DFT results

When a Ga atom (with a share of the trapped electrons; neighbours O at 1.90, 1.93 and 1.94 Å; nearest metal Zn at 2.49 Å; 3.8 Å from the defect) at an O vacancy (charge 0; the missing O was bonded to 2 Ga and 1 Zn; nearest metals Ga at 2.3 Å, Zn at 2.7 Å, Ga at 3.1 Å, Ga at 3.2 Å and Zn at 3.5 Å) in amorphous InGaZnO4 is calculated with r²SCAN (remark: a learned potential made the glass; includes a lasting rearrangement of the glass), the sphere-projected s population difference for the same atom (defective minus defect-free) is 0.10.